DFT-PBEsol run on KSiN₅O₂ (P2₁/c, No. 14) finished: mean distance from the Si site to its 3 nearest neighbours = 1.784 Å
DFT-r2SCAN run on Au₄Sr₃BaSi₄ (C2/m, No. 12) finished: mean distance from the Si site to its 3 nearest neighbours = 2.474 Å